Calculated properties

We ran r2SCAN on Ti2NbAu (space group No. 123) and found that its λ at the reflectance dip is 400 nm and its R_min at the reflectivity dip is 50 %.

We ran r2SCAN on Ba2Pd5In3 (space group No. 72) and found that its number of electrons in occupied 5p states per Ba atom is 5.9, its EF-referenced center of mass of the occupied Ba 5p partial DOS is -13.55 eV, its number of electrons in occupied 4d states per Pd atom is 9.5, its EF-referenced center of mass of the occupied Pd 4d partial DOS is -2.72 eV, its number of electrons in occupied 5s states per In atom is 1.3 and its EF-referenced center of mass of the occupied In 5s partial DOS is -5.63 eV.

We ran r2SCAN+rVV10 on Rb2TeBr2Cl4 (space group No. 87) and found that its energy above hull (E_hull) is 3 meV/atom, its atomization energy per atom is 2.81 eV/atom, its ρ is 3.58 g/cm^3 and its formation energy with SOC is -1.425 eV/atom.

When the 119Sn Mössbauer spectrum of Ra2ZrSnO6 (space group No. 225) is calculated with r2SCAN, the isomer shift (IS) at the Sn site relative to CaSnO3 or SnO2 is 0.12 mm/s and the quadrupole splitting (QS) at the Sn site is 0.00 mm/s.

We ran r2SCAN on BaTiRuO6 (space group No. 149) and found that its linear pressure coefficient of Eg is 8.7 meV/GPa, its calculated volume deformation potential of the band gap aV is -0.71 eV, its calculated direct-gap volume deformation potential aV is -0.77 eV, its logarithmic derivative of the magnetic moment with respect to volume is 0.16 and its modulus of hydrostatic compression is 81.8 GPa.

When IrTe2 (space group No. 5) is calculated with r2SCAN+rVV10, the σ_abs/V for a small spherical nanoparticle in water at λ = 400–700 nm is 12 μm²/μm³ and the σ_abs/V for a small spherical nanoparticle in water at λ = 700–1350 nm is 5.7 μm²/μm³.

When C15H18O3S2 (space group No. 9) is calculated with r2SCAN+rVV10, the number of electrons in occupied 2p states per C atom is 2.9, the mean energy of the filled carbon 2p states measured from the valence band edge is -4.60 eV, the number of electrons in occupied 1s states per H atom is 0.7, the mean energy of the filled hydrogen 1s states measured from the valence band edge is -5.16 eV, the number of electrons in occupied 2p states per O atom is 4.7 and the mean energy of the filled oxygen 2p states measured from the valence band edge is -3.77 eV.

When Mg2Ga2Al3 (space group No. 65) is calculated with r2SCAN, the mean atomic volume is 17.6 Å³/atom.